cubic Ti-V compound TiV3 [Fm-3m]
functional: r2SCAN+SOC
ΔEf: 0.08 eV/atom

orthorhombic GaB4N3P2 [Imm2]
functional: PET-MAD-S 1.6 (machine-learned potential)
ΔEf: -0.25 eV/atom